Computed values

amorphous SiO2 with an areal OH density of 4.1 groups/nm², reaction O-H* + O-B(OH)2* → (O)2B(OH)* + H2O (condensation; following O-H* + BCl3 → O-BCl2* + HCl and then O-BCl2* + H2O → O-BCl(OH)* + HCl and then O-BCl(OH)* + H2O → O-B(OH)2* + HCl; the grafted B is bonded to one O of the surface), lateral cell area of 1.45 nm² / ωB97M-V//r2SCAN+rVV10 (remark: not checked against measurements; one patch of a glass that a learned potential made) / activation energy Ea: 0.85 eV / backward barrier from the adsorbed products: 0.98 eV
β-Si3N4(0001) surface with 6.0 NH2/nm² and 6.0 NH/nm², reaction N-SiH2(NHtBu)* + H → N-SiH(NHtBu)* + H2 (hydrogen abstraction by a radical; following N-H* + SiH2(NHtBu)2 → N-SiH2(NHtBu)* + tBuNH2; the grafted Si is bonded to one NH of the surface), lateral cell size 1.50 nm² / rev-vdW-DF2//r2SCAN+rVV10 (remark: not checked against measurements) / ΔE‡ relative to the adsorbed reactants: 0.05 eV / E(TS) − E(separated reactants): -0.11 eV / backward activation energy from the adsorbed product complex: 0.71 eV / overall ΔE‡ including the desorption step (greatest rise from any state to any that follows it): 0.06 eV
Si2N2O (amorphous, surface groups per nm²: 1.7 NH2, 3.4 OH, 3.4 NH), etch step (*NH)(*O)SiF2 + HF(g) + NH3(g) → (*NH)SiF3 + *OH + NH3(g) (HF breaking the Si-O back bond, with NH3 as the proton's relay; once the site has reacted with 1 HF), the Si atom with initial neighbours F 1.58 Å, F 1.60 Å, O 1.62 Å, N 1.68 Å, cleaving its 1.62 Å bond, 1.18 nm² slab cell / r2SCAN+rVV10 (remark: this method missed its lab check on barriers; a higher saddle may lie on the way; a proton is already shared or passed in the adsorbed state; its edge-sharing tetrahedra may be unusually reactive; one patch of a glass that a learned potential made; one site of one small amorphous model; the surface is metastable, as it has a lower form) / reaction barrier measured from the adsorbed initial state: 1.63 eV
Si(111)-2×2, clean, adatom-terminated, reaction SiF4(g) → SiF3* + F* (dissociative adsorption; SiF3 goes to the Si rest atom and F to the Si adatom) at an adatom and the nearest rest atom (bare Si and bare Si), lateral cell size 1.54 nm² / rev-vdW-DF2//r2SCAN+rVV10 (remark: r2SCAN+rVV10 missed its lab check on barriers) / ΔE‡ relative to the adsorbed reactants: 0.15 eV / E(TS) − E(separated reactants): -0.11 eV / reverse activation barrier Ea,r: 1.53 eV / overall barrier height, max(Ej − Ei) over all states i and later states j: 0.15 eV
fivefold-coordinated site on the α-AlF3 (01-12) surface, ligand transfer F* + In(CH3)3 → CH3* + InF(CH3)2, which hands CH3 to a top Al atom (originally bonded to 5 F), A = 1.92 nm² per surface cell / ωB97M-V//r2SCAN+rVV10 (remark: r2SCAN+rVV10 missed its lab check on barriers; a lower path may exist) / reaction barrier with respect to the adsorbed reactant: 0.46 eV / energy of the TS referenced to the separated reactants: -1.31 eV / backward barrier from the adsorbed product state: 0.00 eV / Ea,overall (largest rise from any state to a later one, incl. desorption): 3.30 eV
ZnF2(110), ligand transfer F* + NbCl5 → Cl* + NbFCl4, which hands Cl to a top Zn atom (originally bonded to 5 F), 1.65 nm² cell / HSE06-D3(BJ)//r2SCAN+rVV10 (remark: r2SCAN+rVV10 missed its lab check on barriers; a higher saddle may lie on the way; a lower path may exist; the saddle may be that of another motion) / reaction barrier with respect to the adsorbed reactant: 0.65 eV / energy of the TS referenced to the separated reactants: -0.96 eV / backward barrier from the adsorbed product state: 0.68 eV
Ge(110) surface with each topmost Ge atom bonded to one H atom, etch step (*Ge)(*GeH)GeI2 + HI(g) → (*Ge)GeI3 + *GeH2 (HI breaking the Ge-Ge chain bond; once the site has reacted with 1 HI), 1.36 nm² slab model / HSE06-D3(BJ)//r2SCAN+rVV10 (remark: r2SCAN+rVV10 missed its lab check on barriers; a higher saddle may lie on the way; a lower path may exist; other bonds change too; the saddle covers only a later part of the step) / reaction barrier measured from the adsorbed initial state: 1.21 eV / ΔE‡ measured from the separated reactants: 0.84 eV / overall barrier height (largest energy of any state relative to any preceding state): 1.21 eV
bare wurtzite ZnO(10-10), reaction N2H4 → NHNH2* + H* (dissociative adsorption), 1.34 nm² cell / RPBE//r2SCAN+rVV10 (remark: r2SCAN+rVV10 missed its lab check on barriers; a lower path may exist) / activation energy with respect to the adsorbed reactant: 0.65 eV / apparent barrier referenced to separated reactants: -0.44 eV / reverse activation barrier Ea(rev): 0.51 eV
InAs(110) clean surface, reaction InMe3 → InMe2* + Me* (dissociative adsorption), lateral cell area of 1.57 nm² / r2SCAN+rVV10 (remark: this method missed its lab check on barriers; a lower path may exist; no saddle was found; the barrier from the intact adsorbed state is unknown) / ΔE‡ (from the start of the path): 0.00 eV